Calculated properties

Compound & Space group & Case & Theory & Atomic volume [Å³ per atom] \\
\hline
ordered Sc0.8Al0.2N & Pmn2_1 & - & r2SCAN & 11.2 \\
Sr3SnOSe4 & I4cm & without spin polarization & r2SCAN & 27.2 \\
Ca3RhBi3 & Pmn2_1 & - & r2SCAN & 28.9 \\
Li2Ti3Sb2Te2 & P-3m1 & - & r2SCAN & 22.7 \\
TlBiO4 & P2_1/c & - & r2SCAN & 13.8 \\
SiO2(NO2)(NO3) & R-3m & - & HSE06+D3 & 12.8 \\
LaBiZnO4 & Pnma & without spin polarization & r2SCAN+rVV10 & 16.1 \\
ZnSn2SiO5 & P2_1 & - & r2SCAN+rVV10 & 14.9 \\